Computed values

Within r²SCAN, the (11-20) surface of HfZrAg2Ga2 in P-6m2 (remark: on (11−20), next to Hf) is found to have a ΔE‡_diss(NH$_{3}$*, r²SCAN) of 0.79 eV and a r2SCAN transition-state energy for NH$_{3}$ dissociation of -0.478 eV.
Within r²SCAN, Ta$_{4}$C$_{3}$N(1 0 0) in Pm-3m (remark: on the TaC side of (100), N next to Ta, H to C and Ta) is found to have a ΔE‡_diss(NH$_{3}$*, r²SCAN) of 1.12 eV, a r2SCAN activation energy for NH$_{3}$ dissociation from the gas phase of 0.04 eV and a r2SCAN transition-state energy for NH$_{3}$ dissociation of 0.041 eV.
Within r²SCAN, LuCoSn(1 0 1) in Pnma (remark: on (101), N next to Lu, H to Co and Lu) is found to have a ΔE‡_diss(NH$_{3}$*, r²SCAN) of 0.69 eV and a r2SCAN transition-state energy for NH$_{3}$ dissociation of -0.511 eV.
TiNb$_{2}$C$_{2}$(1 0 -1) in C2/c was studied in r²SCAN (remark: on (10−1), next to Nb and Ti), where its ΔE‡_diss(NH$_{3}$*, r²SCAN) equals 0.57 eV, its final-state energy for NH$_{3}$ dissociation onto adjacent sites (r2SCAN) equals -2.56 eV and its r2SCAN transition-state energy for NH$_{3}$ dissociation equals -0.413 eV.
Er$_{2}$CuAl(1 1 0) in P4/mmm was studied in r²SCAN (remark: on (110), N next to Er, H to Cu and Er), where its ΔE‡_diss(NH$_{3}$*, r²SCAN) equals 0.69 eV, its final-state energy for NH$_{3}$ dissociation onto adjacent sites (r2SCAN) equals -2.18 eV and its r2SCAN transition-state energy for NH$_{3}$ dissociation equals -0.374 eV.
Dy$_{6}$TmS$_{8}$(1 0 0) in Fm-3m was studied in r²SCAN (remark: on the DyS side of (100), next to Dy), where its ΔE‡_diss(NH$_{3}$*, r²SCAN) equals 1.47 eV, its r2SCAN activation energy for NH$_{3}$ dissociation from the gas phase equals 0.60 eV, its final-state energy for NH$_{3}$ dissociation onto adjacent sites (r2SCAN) equals -0.98 eV and its r2SCAN transition-state energy for NH$_{3}$ dissociation equals 0.602 eV.
The (10-14) surface of PrTiN2 in R-3m was studied in r²SCAN (remark: on (10−14), N next to Pr, H to N and Pr), where its ΔE‡_diss(NH$_{3}$*, r²SCAN) equals 0.24 eV and its r2SCAN transition-state energy for NH$_{3}$ dissociation equals -0.466 eV.
Mo$_{12}$GeSi$_{3}$(0 0 1) in Pmmm was studied in r²SCAN (remark: on the Mo2Ge side of (001), next to Mo), where its ΔE‡_diss(NH$_{3}$*, r²SCAN) equals 0.53 eV, its r2SCAN transition-state energy for NH$_{3}$ dissociation equals -0.48 eV and its final-state energy for NH$_{3}$ dissociation onto adjacent sites (r2SCAN) equals -1.88 eV.
Hf$_{4}$Co$_{7}$Ge$_{6}$(1 1 0) in Im-3m was studied in r²SCAN (remark: on the Hf2CoGe2 side of (110), N next to Hf, H to Co and Hf), where its ΔE‡_diss(NH$_{3}$*, r²SCAN) equals 0.67 eV, its r2SCAN transition-state energy for NH$_{3}$ dissociation equals -0.573 eV and its final-state energy for NH$_{3}$ dissociation onto adjacent sites (r2SCAN) equals -1.97 eV.
La$_{3}$Mg$_{4}$Sn$_{4}$(1 2 1) in Immm was studied in r²SCAN (remark: on (121), N next to La, H to La and Sn), where its ΔE‡_diss(NH$_{3}$*, r²SCAN) equals 1.10 eV, its r2SCAN activation energy for NH$_{3}$ dissociation from the gas phase equals 0.12 eV, its final-state energy for NH$_{3}$ dissociation onto adjacent sites (r2SCAN) equals -0.99 eV and its r2SCAN transition-state energy for NH$_{3}$ dissociation equals 0.115 eV.
The (110) surface of VMo4Ge3 in I4/mcm was studied in r²SCAN (remark: on (110), next to Mo), where its ΔE‡_diss(NH$_{3}$*, r²SCAN) equals 1.13 eV, its final-state energy for NH$_{3}$ dissociation onto adjacent sites (r2SCAN) equals -1.15 eV and its r2SCAN transition-state energy for NH$_{3}$ dissociation equals -0.29 eV.
Within r²SCAN, the (10-10) surface of Th5Pb4 in P63/mcm (remark: on (10−10), next to Th) is found to have a ΔE‡_diss(NH$_{3}$*, r²SCAN) of 0.92 eV, a final-state energy for NH$_{3}$ dissociation onto adjacent sites (r2SCAN) of -1.97 eV and a r2SCAN transition-state energy for NH$_{3}$ dissociation of -0.151 eV.
Within r²SCAN, LiNi$_{3}$Ga$_{4}$(0001) in R-3m (remark: on (0001), N next to Ga, H to Ni) is found to have a ΔE‡_diss(NH$_{3}$*, r²SCAN) of 1.47 eV, a r2SCAN activation energy for NH$_{3}$ dissociation from the gas phase of 0.75 eV and a r2SCAN transition-state energy for NH$_{3}$ dissociation of 0.751 eV.
Within r²SCAN, ScTi$_{2}$N$_{2}$(1 0 3) in Immm (remark: on (103), N next to Sc, H to Sc and Ti) is found to have a ΔE‡_diss(NH$_{3}$*, r²SCAN) of 0.75 eV and a r2SCAN transition-state energy for NH$_{3}$ dissociation of -0.056 eV.
The (100) surface of ScCoAl in Amm2 was studied in r²SCAN (remark: on the Sc side of (100), N next to Sc, H to Al and Sc), where its ΔE‡_diss(NH$_{3}$*, r²SCAN) equals 0.87 eV and its r2SCAN transition-state energy for NH$_{3}$ dissociation equals -0.077 eV.
Zr$_{2}$Co$_{2}$Ga(0 0 1) in Immm was studied in r²SCAN (remark: on (001), N next to Zr, H to Co and Zr), where its ΔE‡_diss(NH$_{3}$*, r²SCAN) equals 0.67 eV, its final-state energy for NH$_{3}$ dissociation onto adjacent sites (r2SCAN) equals -2.29 eV and its r2SCAN transition-state energy for NH$_{3}$ dissociation equals -0.407 eV.